Computed values

A (110)-oriented surface of β-LiAg (Pm-3m) (4.4 Å film) was studied in DFT (PBE) (remark: doubtful), where its near-Fermi-level density of states (DOS, window half-width ≈ 0.2 eV) equals 0.320 states/eV per atom.

Within DFT-LDA, a (10-10)-oriented surface of NiAs-type nickel bismuthide (P6_3/mmc) (10.7 Å film) (remark: doubtful: the k-mesh, or the interpolation on it, may be too coarse) is found to have a near-Fermi-level density of states (DOS, window half-width ≈ 0.2 eV) of 0.705 states/eV per atom.

Within PBE+D3(BJ), PtNiSe2 (R3m) is found to have a near-Fermi-level density of states (DOS, window half-width ≈ 0.2 eV) of 0.564 states/eV per atom and an average electron speed at the Fermi level of 5.767 10⁵ m/s.

Within revPBE, a (001)-oriented surface of eta-AuSn4 (Ccce) (10.0 Å film) is found to have a near-Fermi-level density of states (DOS, window half-width ≈ 0.2 eV) of 0.486 states/eV per atom.

Within r2SCAN+rVV10, a (100)-oriented surface of Re3Ir (I4/mmm) (3.9 Å film) is found to have a near-Fermi-level density of states (DOS, window half-width ≈ 0.2 eV) of 1.347 states/eV per atom.

A (110)-oriented surface of V2MoRu (Fm-3m) (4.2 Å film) was studied in r2SCAN meta-GGA, where its near-Fermi-level density of states (DOS, window half-width ≈ 0.2 eV) equals 0.991 states/eV per atom.

Within DFT (PBE), the (100) surface of PdSn (Pnma) (12.3 Å film) is found to have a near-Fermi-level density of states (DOS, window half-width ≈ 0.2 eV) of 0.410 states/eV per atom.

W3GeSi5 (Imm2) was studied in DFT (PBEsol) (remark: doubtful), where its near-Fermi-level density of states (DOS, window half-width ≈ 0.2 eV) equals 0.105 states/eV per atom.

The (10-10) surface of ScAgGe (P-62m) (9.8 Å film) was studied in r2SCAN meta-GGA, where its near-Fermi-level density of states (DOS, window half-width ≈ 0.2 eV) equals 0.503 states/eV per atom.

Within revPBE, TiTaAl4 (Amm2) is found to have a near-Fermi-level density of states (DOS, window half-width ≈ 0.2 eV) of 0.421 states/eV per atom.

Within r2SCAN meta-GGA, the (110) surface of NiSi2 (Fm-3m) (7.6 Å film) is found to have a near-Fermi-level density of states (DOS, window half-width ≈ 0.2 eV) of 0.229 states/eV per atom.

Within r2SCAN+D3(BJ), a free-standing 2D crystal of ordered Zr0.5Ti0.5Se1.5Te0.5 (Pm) (5 layers) (remark: doubtful: differences from other cells or methods may come from unequal k-meshes, smearings or other settings) is found to have a near-Fermi-level density of states (DOS, window half-width ≈ 0.2 eV) of 0.165 states/eV per atom.